Calculated properties

We ran rev-vdW-DF2 on the band of the rock of CH3 bonded to Si (mixed with the motion of the slab's own bonds; 4 modes per cell) at the reacting site before the step O-H* + SiMe3(NMe2) → O-SiMe3* + HNMe2 on α-cristobalite SiO2(101) with 2.4 OSiMe3 and 2.4 OH per nm² (1.6 nm² cell) (remark: not checked against measurements; one of several forms of this termination; less sure, as it couples to atoms that were held) and found that its IR intensity per cell with the field normal to the surface is 55 km/mol.
We ran DD-r2SCAN on a vacancy of Sc in cubic Sc2O3 (space group Ia-3) (on the Sc site with 6 O neighbours at a mean 2.12 Å, net spin 0 μB at charge +1 and 1 μB at charge 0) (remark: the spin is unsure; may be a broken-symmetry spin state; such values missed their lab check) and found that its FWHM at 0 K of the luminescence from electron capture by a centre of charge +1 is 0.63 eV.
We ran DFT-r2SCAN on an interstitial H atom close to the interface between SiO2 and 4H-SiC(1-100) (within amorphous SiO2, 1.7 Å off interface 1, attached to 1 O in charge state q = +1, to 1 O in charge state q = -1) (remark: one site in one model; shallow levels aren't counted; its rebonding leaves an atom further out short of a bond; involves a charge that breaks a bond of the interface's own; the H stays a proton, with its electrons on the stack's own atoms) and found that its stable charge state q at EF = EV (4H-SiC) is 1 e and its equilibrium defect charge with EF aligned to the bottom of the conduction band of 4H-SiC is -1 e.
We ran rev-vdW-DF2 with HSE06 band edges on nitrogen on the tellurium site in tellurobismuthite (bismuth telluride) (at the 6c position surrounded by 3 Bi and 2 Te atoms at 3.36 Å on average, taking μ from the elemental phases) (remark: not checked against measurements) and found that its energy of defect formation with the Fermi level at the gap centre is 2.55 eV and its preferred defect charge q with the electron chemical potential at mid-gap is -1 e.
We ran r2SCAN ΔSCF on r2SCAN+rVV10 geometries on a surface O atom (bonded to Ga, and to Si of the adsorbate; 0.7 Å above the adsorbate-free surface's top heavy atom) beside reacted SiF4 (split into F3Si (on Ga and O) and F (on Ga)) on adsorbate-free β-Ga2O3(010) (θ = 0.73 nm⁻²) (remark: its lab check passed, but had no case like this; the surface is metastable, as it has a lower form; other products may be lower) and found that its O 1s core-level binding energy (CLBE, from the surface's pre-adsorption vacuum level, aligned to one measured peak) is 538.07 eV, its O 1s chemical shift referenced to the substrate's own O 1s line is 1.73 eV, its O 1s initial-state shift vs. the substrate line is 0.82 eV and its final-state contribution to the O 1s core-level shift relative to the substrate peak is 0.91 eV.
When an orthorhombic (Pca2_1) ZrO2(001) ferroelectric capacitor with W-terminated WN(0001) electrodes at zero bias (8 cation layers thick, NiAs-type WN strained to match the film, abrupt interfaces, single domain, polarization referenced to cubic fluorite) is calculated with RPBE on r2SCAN+rVV10 geometries (remark: not checked against measurements; the electrode is strained by up to 6.8%), the through-thickness electric field in the film (positive along P, negative against it) is 1.2 MV/cm.
We ran DFT-HSE06 on Hf on Al's site next to Si on Al's site in wurtzite AlN (space group P63mc) (charge +1, spin 1/2, about C1 symmetry, nucleus: Al with 4 N at 1.88 to 1.91 Å, 5.33 Å from the atom with the most spin) (remark: sensitive to the k-mesh) and found that its aluminum-27 nuclear quadrupole coupling eQV_zz/h is 1.68 MHz, its asymmetry of the EFG tensor is 0.67, its net spin within the atom's Voronoi cell is 0.004 electrons, its atomic s spin population ρs (PAW sphere) is 0.002 electrons and its p-projected spin magnetization within the atom's PAW sphere is 0.001 electrons.
When *CH2CH + *O → *CH2C + *OH on Ir(100) is calculated with harmonic transition-state theory on rev-vdW-DF2 (remark: this method missed its lab check on barriers), the log10(kf/s⁻¹) at 200 °C, per site at unit coverages is 5.1, the log10(kf/s⁻¹) at 300 °C, per site at unit coverages is 6.5, the log10(kf/s⁻¹) at 400 °C, per site at unit coverages is 7.5 and the log10 of the reverse rate constant in s⁻¹ at 300 °C, per site at unit coverages is 4.8.
We ran DD-PBE0 on HSE06 geometries on Sc on Zr's site next to Ta on Zr's site in monoclinic ZrO2 (space group P21/c) (charge -1, spin 1/2, about C1 symmetry, nucleus: Ta with 7 O at 2.02 to 2.24 Å, part of the defect and with the most spin) (remark: transition-metal guests' couplings missed their lab check; the orbital term is left out, and may be large; the isotropic part lacks core polarization) and found that its ¹⁸¹Ta anisotropic hyperfine parameter b (A∥ = a + 2b) is 67.9 MHz.
When gaseous MoCpMe (name: (cyclopentadienyl)(methyl)molybdenum) is calculated with binary-encounter-Bethe (BEB) theory on G0W0 levels//ωB97X-D3(BJ) (remark: not checked against measurements), the total electron impact ionisation cross-section at 50 eV is 22.6 Å², the total electron impact ionisation cross-section at 70 eV is 23.2 Å², the total electron impact ionisation cross-section at 100 eV is 22.2 Å², the total electron impact ionisation cross-section at 200 eV is 17.2 Å², the total electron impact ionisation cross-section at 500 eV is 9.94 Å² and the total electron impact ionisation cross-section at 1000 eV is 5.99 Å².
When Au on Pb's site in tetragonal PbTiO3 (space group P4mm) is calculated with DFT-r2SCAN, the Q_Bader(Au), q = +1 is 1.12 e and the Q_Bader(Au), q = -1 is 0.56 e.
We ran r2SCAN+rVV10 on the band of the bend of OH bonded to Ga (one mode per cell) at the reacting site before the step O-SiH2(NHtBu)* + H2O → O-SiH2(OH)* + tBuNH2 (earlier: SiH2(NHtBu)2 binds at O-H and loses NHtBu as tBuNH2) on amorphous InGaZnO4 with 6.9 OH per nm² (1.2 nm² cell) (remark: not checked against measurements; one small patch, and a learned potential made the glass) and found that its IR intensity per cell with the field normal to the surface is 2.3 km/mol.